Relaxed structures from a DFT study of B on Ga's site at the Sb core of the 30° Shockley partial in GaSb (F-43m)

They can include metastable forms and reference structures, such as a clean host or a free molecule. Learned potentials proposed many of the starting structures, and made any amorphous part.

The host after the guest has left (288 Ga and 288 Sb atoms), relaxed in r2SCAN:
576
Lattice="23.1983 -21.2788 1.0439 21.9976 21.2788 -0.9209 0 0 17.3492" pbc="T T T"
Sb 13.518 10.176 -0.39
Ga 16.041 11.05 -0.251
Ga 31.082 11.104 -0.313
Sb 18.594 6.629 -0.201
Sb 26.131 6.633 -0.167
Ga 21.105 7.507 -0.166
Ga 28.626 7.522 -0.223
Sb 21.085 10.167 -0.181
Sb 28.598 10.178 -0.229
Ga 23.592 11.051 -0.176
Sb 16.07 13.715 -0.22
Ga 26.109 14.602 -0.17
Ga 18.651 3.97 -0.128
Ga 26.201 3.977 -0.108
Sb 23.605 13.71 -0.137
Ga 18.591 14.592 -0.147
Sb 18.659 17.251 -0.054
Sb 26.157 17.26 -0.087
Ga 23.835 0.433 0.047
Ga 21.18 18.15 -0.029
Sb 13.809 -0.468 0.15
Ga 16.295 0.436 0.069
Ga 13.99 -3.111 0.297
Ga 29.068 -3.097 0.265
Sb 31.696 -7.506 0.433
Sb 34.228 -3.88 0.434
Ga 11.554 -6.612 0.505
Ga 34.213 -6.568 0.535
Sb 11.503 -3.958 0.512
Sb 9.074 -7.537 0.642
Ga 6.668 -3.137 0.762
Ga 36.773 -3.041 0.931
Sb 6.863 -0.473 0.92
Ga 4.385 0.45 1.025
Sb 44.573 -0.462 1.195
Ga 42.104 0.447 1.261
Sb 4.596 3.11 1.305
Sb 36.934 -0.396 1.418
Ga 7.145 3.985 1.376
Sb 7.193 6.648 1.48
Ga 37.319 4.055 1.627
Sb 37.358 6.694 1.664
Ga 9.729 7.496 1.685
Sb 12.317 3.016 1.825
Sb 34.833 3.22 1.829
Ga 32.362 7.579 1.799
Sb 32.34 10.218 1.823
Ga 12.258 11.093 1.751
Ga 14.828 3.945 1.949
Sb 14.797 6.615 1.862
Sb 29.887 6.643 1.934
Sb 17.306 10.168 1.931
Ga 27.342 11.051 1.95
Ga 29.948 3.986 2.005
Sb 22.37 6.625 2.01
Ga 17.313 7.503 1.952
Ga 24.871 7.508 2.002
Sb 24.843 10.164 1.99
Ga 19.821 11.048 1.984
Sb 19.842 13.71 2.024
Sb 27.34 13.704 1.989
Ga 22.354 14.598 2.039
Sb 32.522 -0.437 2.129
Sb 19.934 3.089 2.061
Sb 27.463 3.091 2.064
Ga 22.436 3.968 2.073
Sb 22.415 17.258 2.131
Ga 24.926 18.16 2.103
Sb 17.593 -0.45 2.243
Sb 25.133 -0.454 2.208
Ga 20.08 0.435 2.213
Ga 27.624 0.436 2.167
Ga 12.459 0.375 2.288
Sb 20.265 -18.167 2.389
Ga 22.77 -17.269 2.352
Sb 22.841 -14.613 2.438
Ga 25.353 -13.728 2.447
Ga 22.834 -6.643 2.441
Sb 22.771 -3.987 2.367
Ga 17.732 -3.103 2.382
Ga 25.274 -3.108 2.373
Ga 17.853 -13.707 2.499
Sb 17.857 -11.057 2.522
Sb 25.376 -11.068 2.478
Ga 20.357 -10.177 2.477
Ga 27.893 -10.192 2.523
Sb 20.332 -7.523 2.456
Sb 27.883 -7.531 2.495
Ga 15.307 -6.645 2.525
Sb 15.246 -3.995 2.466
Sb 30.355 -3.981 2.476
Ga 32.864 -3.055 2.53
Ga 12.842 -10.18 2.634
Sb 12.814 -7.533 2.644
Ga 30.398 -6.643 2.576
Sb 32.946 -11.101 2.684
Sb 35.478 -7.504 2.739
Ga 34.809 0.707 2.666
Ga 7.835 -6.682 2.841
Ga 10.314 -3.09 2.755
Sb 7.854 -4.044 2.92
Ga 38.009 -6.658 2.982
Sb 38.065 -3.995 3.075
Ga 8.079 0.437 3.125
Ga 40.612 -3.131 3.166
Sb 3.096 -0.448 3.182
Ga 0.61 0.45 3.265
Sb 40.88 -0.476 3.412
Ga 38.414 0.391 3.521
Sb 10.404 -0.607 3.587
Sb 8.389 3.073 3.558
Sb 38.541 3.081 3.739
Ga 36.11 7.578 3.842
Ga 10.966 3.872 3.914
Sb 10.987 6.567 3.892
Sb 13.514 10.173 3.949
Ga 33.628 4.177 3.988
Sb 33.59 6.785 3.98
Ga 13.505 7.491 4.003
Ga 31.091 11.06 4.023
Sb 18.593 6.626 4.136
Ga 28.632 7.519 4.11
Sb 28.596 10.169 4.107
Ga 16.035 11.054 4.087
Sb 16.06 13.723 4.121
Sb 16.147 3.067 4.152
Sb 31.21 3.095 4.157
Ga 18.65 3.967 4.208
Ga 26.2 3.969 4.227
Sb 26.137 6.625 4.167
Ga 21.103 7.505 4.171
Sb 21.083 10.164 4.155
Ga 23.589 11.049 4.161
Sb 23.601 13.708 4.2
Ga 18.583 14.594 4.195
Ga 26.103 14.6 4.171
Ga 31.28 0.412 4.307
Sb 23.708 3.085 4.252
Sb 18.644 17.255 4.296
Sb 26.149 17.259 4.255
Ga 21.165 18.152 4.311
Sb 21.379 -0.451 4.38
Sb 28.811 -0.455 4.388
Ga 16.352 0.417 4.42
Ga 23.868 0.431 4.364
Sb 24.009 -18.164 4.513
Ga 26.536 -17.272 4.522
Sb 19.01 -3.989 4.549
Ga 21.502 -3.105 4.522
Sb 13.873 -0.47 4.477
Ga 19.023 -17.273 4.573
Sb 19.089 -14.615 4.65
Sb 26.606 -14.612 4.616
Ga 21.59 -13.727 4.612
Sb 21.607 -11.069 4.642
Ga 24.114 -10.187 4.642
Sb 24.096 -7.529 4.619
Ga 26.606 -6.654 4.648
Ga 19.072 -6.643 4.622
Sb 26.548 -3.996 4.565
Ga 13.999 -3.12 4.649
Ga 29.054 -3.101 4.608
Ga 29.133 -13.733 4.684
Sb 29.162 -11.066 4.708
Ga 16.605 -10.177 4.699
Sb 16.578 -7.529 4.68
Sb 14.111 -11.065 4.777
Ga 31.688 -10.184 4.826
Sb 31.7 -7.505 4.77
Sb 34.246 -3.882 4.768
Ga 11.591 -6.72 4.869
Ga 34.22 -6.569 4.869
Sb 11.549 -4.093 4.867
Sb 9.085 -7.577 4.981
Ga 6.649 -3.106 5.112
Ga 36.813 -3.083 5.247
Ga 34.891 0.702 5.179
Sb 6.767 -0.437 5.267
Ga 4.31 0.46 5.391
Sb 44.53 -0.456 5.544
Ga 42.045 0.445 5.635
Sb 37.172 -0.465 5.701
Sb 4.578 3.115 5.65
Ga 7.131 3.986 5.719
Sb 7.186 6.648 5.822
Ga 37.343 4.062 5.915
Sb 37.366 6.698 5.986
Ga 9.724 7.492 6.023
Sb 34.872 3.2 6.079
Ga 12.254 11.093 6.089
Sb 12.309 3.002 6.162
Sb 14.793 6.603 6.198
Ga 32.355 7.577 6.186
Sb 32.342 10.211 6.187
Ga 14.83 3.929 6.28
Ga 29.939 3.985 6.305
Sb 22.373 6.625 6.345
Sb 29.88 6.641 6.275
Ga 17.31 7.496 6.288
Ga 24.874 7.504 6.334
Sb 17.303 10.161 6.265
Sb 24.84 10.159 6.326
Ga 19.818 11.04 6.321
Ga 27.339 11.039 6.287
Sb 27.331 13.69 6.325
Sb 32.742 -0.379 6.413
Sb 19.944 3.088 6.394
Sb 27.456 3.089 6.404
Ga 22.442 3.969 6.41
Sb 19.84 13.701 6.359
Ga 22.349 14.59 6.376
Ga 24.908 18.153 6.439
Ga 20.14 0.437 6.543
Ga 27.577 0.433 6.544
Sb 22.403 17.249 6.464
Sb 17.671 -0.461 6.567
Sb 25.1 -0.458 6.566
Sb 20.251 -18.167 6.731
Ga 22.761 -17.269 6.692
Sb 22.769 -3.99 6.705
Ga 17.76 -3.114 6.718
Ga 25.27 -3.112 6.712
Ga 12.583 0.376 6.666
Sb 22.835 -14.611 6.777
Ga 17.859 -13.706 6.829
Ga 25.349 -13.725 6.785
Sb 25.376 -11.064 6.815
Ga 20.357 -10.178 6.814
Sb 20.331 -7.525 6.793
Sb 27.891 -7.52 6.833
Ga 22.832 -6.646 6.78
Sb 15.279 -4.017 6.794
Sb 30.377 -3.958 6.809
Sb 17.859 -11.058 6.858
Ga 27.895 -10.184 6.865
Ga 15.33 -6.667 6.862
Ga 30.41 -6.626 6.91
Ga 32.892 -3.016 6.853
Sb 32.943 -11.104 7.023
Ga 12.864 -10.251 6.977
Sb 12.863 -7.625 6.983
Sb 35.471 -7.504 7.081
Ga 10.335 -3.275 7.099
Ga 7.826 -6.707 7.165
Ga 38 -6.655 7.331
Sb 7.827 -4.068 7.251
Sb 38.044 -3.989 7.441
Ga 40.585 -3.116 7.514
Sb 3.044 -0.456 7.526
Ga 7.939 0.449 7.495
Ga 0.587 0.458 7.595
Sb 10.31 -0.683 7.697
Sb 40.763 -0.451 7.794
Ga 38.275 0.486 7.949
Sb 8.394 3.068 7.897
Sb 38.506 3.147 8.09
Sb 10.985 6.563 8.229
Ga 36.121 7.539 8.187
Ga 10.983 3.869 8.261
Ga 33.641 4.008 8.303
Sb 33.627 6.663 8.308
Ga 13.506 7.488 8.337
Sb 13.513 10.17 8.283
Sb 28.594 10.162 8.445
Ga 16.037 11.045 8.422
Ga 31.078 11.077 8.361
Sb 16.163 3.076 8.486
Sb 31.174 3.119 8.485
Ga 18.664 3.973 8.542
Sb 18.6 6.63 8.472
Sb 26.129 6.627 8.507
Ga 21.108 7.507 8.507
Ga 28.625 7.509 8.451
Sb 21.083 10.165 8.494
Ga 23.589 11.047 8.499
Sb 16.065 13.711 8.454
Sb 23.595 13.705 8.538
Ga 18.585 14.589 8.527
Ga 26.097 14.593 8.507
Ga 31.401 0.475 8.557
Sb 23.71 3.085 8.592
Ga 26.201 3.973 8.567
Sb 18.648 17.249 8.62
Sb 26.131 17.249 8.59
Ga 21.166 18.149 8.645
Sb 21.374 -0.454 8.738
Sb 28.907 -0.446 8.69
Ga 16.446 0.434 8.724
Ga 23.852 0.431 8.721
Sb 13.999 -0.487 8.787
Sb 24.004 -18.16 8.852
Ga 19.016 -17.268 8.917
Ga 26.528 -17.262 8.864
Sb 19.017 -3.997 8.894
Sb 26.554 -3.987 8.902
Ga 21.506 -3.108 8.864
Ga 29.065 -3.098 8.94
Sb 19.081 -14.609 8.992
Sb 26.602 -14.605 8.956
Ga 21.585 -13.724 8.952
Ga 29.132 -13.738 9.03
Sb 21.605 -11.065 8.982
Sb 29.161 -11.069 9.048
Ga 16.604 -10.193 9.04
Ga 24.113 -10.184 8.981
Sb 16.583 -7.542 9.026
Sb 24.098 -7.524 8.958
Ga 19.075 -6.651 8.965
Ga 26.61 -6.647 8.985
Ga 14.034 -3.147 8.968
Sb 14.116 -11.102 9.135
Sb 31.694 -7.504 9.109
Sb 34.228 -3.878 9.109
Ga 31.685 -10.184 9.164
Ga 11.616 -6.82 9.173
Ga 34.212 -6.566 9.21
Sb 11.62 -4.21 9.176
Sb 9.08 -7.57 9.314
Ga 6.625 -3.12 9.444
Ga 36.774 -3.038 9.605
Sb 6.669 -0.449 9.631
Ga 4.227 0.472 9.73
Sb 44.547 -0.462 9.87
Ga 42.084 0.449 9.936
Sb 4.572 3.116 9.988
Sb 36.939 -0.393 10.092
Ga 7.142 3.96 10.072
Sb 7.187 6.63 10.164
Ga 37.319 4.055 10.309
Sb 37.358 6.693 10.352
Ga 9.723 7.487 10.364
Ga 12.255 11.09 10.425
Sb 12.358 3.025 10.498
Sb 34.833 3.22 10.507
Sb 14.807 6.624 10.532
Ga 32.361 7.568 10.474
Sb 32.344 10.205 10.499
Ga 14.862 3.96 10.616
Sb 29.886 6.637 10.611
Ga 17.322 7.509 10.625
Sb 17.307 10.171 10.605
Ga 27.342 11.045 10.622
Sb 10.351 -0.688 10.689
Sb 19.944 3.09 10.734
Sb 27.461 3.089 10.74
Ga 22.442 3.971 10.747
Ga 29.947 3.981 10.681
Sb 22.373 6.626 10.684
Ga 24.874 7.507 10.676
Sb 24.843 10.162 10.664
Ga 19.821 11.049 10.659
Sb 19.837 13.709 10.699
Sb 27.338 13.696 10.657
Ga 22.346 14.594 10.715
Sb 32.522 -0.436 10.806
Ga 27.621 0.434 10.847
Sb 22.397 17.252 10.806
Ga 24.902 18.153 10.778
Sb 17.657 -0.457 10.923
Sb 25.129 -0.454 10.893
Ga 12.734 0.409 10.921
Ga 20.127 0.439 10.896
Ga 22.759 -17.265 11.029
Sb 22.772 -3.987 11.048
Sb 20.255 -18.166 11.065
Sb 22.835 -14.609 11.114
Ga 25.347 -13.724 11.126
Sb 20.332 -7.524 11.139
Ga 22.834 -6.644 11.12
Sb 15.284 -4.015 11.137
Ga 17.762 -3.112 11.057
Ga 25.274 -3.108 11.051
Ga 17.852 -13.709 11.178
Sb 17.857 -11.059 11.205
Sb 25.372 -11.065 11.155
Ga 20.356 -10.178 11.156
Ga 27.89 -10.19 11.204
Sb 27.881 -7.529 11.172
Ga 15.328 -6.666 11.2
Sb 30.353 -3.98 11.152
Ga 32.863 -3.054 11.205
Ga 12.865 -10.248 11.323
Sb 12.86 -7.619 11.337
Ga 30.396 -6.641 11.251
Ga 10.362 -3.27 11.308
Ga 34.811 0.707 11.342
Sb 32.943 -11.107 11.358
Sb 35.476 -7.506 11.413
Ga 7.834 -6.692 11.504
Sb 7.847 -4.051 11.572
Ga 38.007 -6.659 11.656
Sb 38.062 -3.996 11.75
Ga 40.609 -3.132 11.844
Ga 8.101 0.398 11.757
Sb 3.012 -0.457 11.881
Ga 0.548 0.456 11.957
Sb 40.879 -0.477 12.095
Ga 38.413 0.389 12.202
Sb 8.449 3.033 12.228
Sb 38.539 3.079 12.42
Ga 36.111 7.578 12.538
Ga 11.016 3.868 12.604
Sb 10.997 6.563 12.562
Sb 13.516 10.176 12.621
Ga 33.628 4.178 12.666
Sb 33.59 6.786 12.659
Ga 13.513 7.496 12.674
Ga 31.094 11.065 12.693
Sb 16.159 3.085 12.827
Sb 31.21 3.096 12.834
Sb 18.6 6.632 12.81
Sb 26.138 6.627 12.843
Ga 21.108 7.509 12.845
Ga 28.632 7.521 12.785
Sb 21.086 10.167 12.83
Sb 28.599 10.172 12.78
Ga 16.037 11.056 12.762
Ga 23.591 11.051 12.836
Sb 16.06 13.725 12.796
Ga 26.104 14.6 12.839
Sb 23.707 3.087 12.93
Ga 18.662 3.974 12.881
Ga 26.199 3.97 12.904
Sb 23.602 13.709 12.872
Ga 18.583 14.594 12.872
Sb 26.151 17.256 12.917
Ga 31.28 0.413 12.985
Sb 18.643 17.254 12.974
Ga 21.163 18.152 12.992
Sb 13.91 -0.464 13.147
Sb 28.811 -0.454 13.066
Sb 21.373 -0.448 13.083
Ga 16.373 0.436 13.055
Ga 23.863 0.433 13.054
Sb 23.997 -18.162 13.19
Ga 26.526 -17.265 13.205
Sb 19.01 -3.986 13.24
Sb 26.547 -3.994 13.243
Ga 21.503 -3.103 13.205
Ga 19.019 -17.273 13.253
Sb 19.088 -14.615 13.33
Sb 26.601 -14.607 13.295
Ga 21.588 -13.727 13.292
Sb 21.606 -11.068 13.322
Ga 24.112 -10.186 13.321
Sb 24.095 -7.528 13.298
Ga 26.605 -6.651 13.325
Ga 19.071 -6.64 13.307
Ga 14.013 -3.121 13.289
Ga 29.054 -3.101 13.284
Ga 29.133 -13.742 13.367
Sb 29.163 -11.072 13.384
Ga 16.603 -10.174 13.383
Sb 16.576 -7.525 13.372
Sb 31.699 -7.506 13.444
Sb 34.245 -3.884 13.443
Sb 14.111 -11.064 13.492
Ga 31.687 -10.186 13.5
Ga 11.594 -6.711 13.489
Ga 34.219 -6.571 13.544
Sb 11.565 -4.08 13.501
Sb 9.09 -7.571 13.645
Ga 6.649 -3.106 13.772
Ga 36.813 -3.086 13.924
Sb 6.791 -0.444 13.94
Ga 34.893 0.701 13.856
Ga 4.321 0.453 14.022
Sb 44.52 -0.458 14.246
Ga 42.037 0.444 14.326
Sb 4.59 3.105 14.314
Sb 37.171 -0.468 14.38
Ga 7.159 3.94 14.391
Sb 7.198 6.617 14.49
Ga 37.343 4.061 14.598
Sb 37.367 6.697 14.674
Ga 9.728 7.488 14.694
Sb 10.218 -0.618 14.82
Sb 12.348 3.018 14.847
Sb 34.873 3.2 14.756
Ga 12.256 11.091 14.763
Sb 14.805 6.625 14.871
Ga 32.356 7.59 14.862
Sb 17.31 10.171 14.94
Sb 32.339 10.228 14.864
Ga 14.845 3.96 14.957
Ga 29.939 3.992 14.981
Sb 22.372 6.626 15.021
Sb 29.882 6.649 14.951
Ga 17.32 7.509 14.962
Ga 24.874 7.508 15.01
Sb 24.844 10.164 15
Ga 19.825 11.047 14.995
Ga 27.343 11.049 14.96
Sb 19.847 13.707 15.034
Sb 27.34 13.702 14.993
Sb 32.744 -0.38 15.088
Sb 19.937 3.091 15.074
Sb 27.457 3.092 15.08
Ga 22.438 3.969 15.087
Ga 22.358 14.596 15.051
Sb 22.42 17.254 15.139
Ga 24.93 18.158 15.11
Sb 25.1 -0.456 15.248
Ga 20.085 0.438 15.232
Ga 27.577 0.437 15.223
Sb 17.595 -0.446 15.266
Ga 12.572 0.379 15.284
Sb 20.25 -18.168 15.408
Ga 22.759 -17.27 15.371
Sb 22.767 -3.988 15.387
Ga 17.737 -3.1 15.398
Ga 25.268 -3.11 15.39
Sb 22.836 -14.612 15.454
Ga 17.858 -13.703 15.509
Ga 25.349 -13.725 15.465
Sb 17.858 -11.054 15.54
Sb 25.378 -11.064 15.492
Ga 20.357 -10.176 15.493
Ga 27.895 -10.184 15.538
Sb 20.33 -7.522 15.476
Sb 27.892 -7.52 15.506
Ga 15.308 -6.641 15.54
Ga 22.831 -6.644 15.459
Sb 15.252 -3.99 15.476
Sb 30.378 -3.959 15.483
Ga 32.892 -3.017 15.528
Ga 30.411 -6.627 15.584
Sb 32.944 -11.107 15.693
Ga 12.843 -10.177 15.668
Sb 12.816 -7.53 15.68
Ga 10.317 -3.092 15.661
Sb 35.472 -7.506 15.755
Ga 7.835 -6.687 15.83
Sb 7.858 -4.05 15.899
Ga 38.001 -6.656 16.007
Sb 38.045 -3.991 16.117
Ga 8.201 0.406 16.146
Ga 40.587 -3.119 16.193
Sb 3.105 -0.453 16.198
Ga 0.631 0.452 16.276
Sb 40.76 -0.455 16.481
Ga 38.274 0.482 16.629
Sb 8.428 3.056 16.58
Sb 38.51 3.141 16.766
Ga 10.992 3.888 16.933
Sb 10.994 6.577 16.9
Ga 36.112 7.565 16.861
Ga 33.642 4.014 16.977
Sb 33.625 6.671 16.982
Ga 13.511 7.497 17.013
Ga 31.404 0.478 17.23
Sb 16.142 3.085 17.166
Sb 31.176 3.123 17.159
Sb 23.707 3.088 17.268
Sb 21.349 -0.451 17.413
Sb 28.912 -0.445 17.363
Sb 24.017 -18.163 17.522
Ga 26.542 -17.272 17.533
Ga 21.493 -3.105 17.54
Ga 19.018 -17.269 17.594
Sb 26.611 -14.612 17.628
Ga 21.587 -13.726 17.629
Sb 24.101 -7.525 17.632
Ga 19.063 -6.642 17.64
Sb 18.998 -3.988 17.571
Sb 26.557 -3.987 17.576
Sb 19.084 -14.611 17.667
Ga 29.139 -13.742 17.689
Sb 21.609 -11.067 17.657
Sb 29.164 -11.072 17.715
Ga 16.596 -10.177 17.715
Ga 24.116 -10.184 17.656
Sb 16.566 -7.525 17.701
Ga 26.613 -6.647 17.658
Sb 14.101 -11.067 17.809
Ga 31.688 -10.186 17.835
